SrLi₂Se₂ (P3̄m1, No. 164); DD-r2SCANH; computed Eg: 4.53 eV